Simulation summary

With r2SCAN+rVV10, we obtain for C₂H₁₀F₁₀N₂Np₂ (C2/c) a sizes of spin moments (with spin-orbit coupling, Np) of 2.47 μB and a net spin moment (with spin-orbit coupling) of 2.87 μB per formula unit.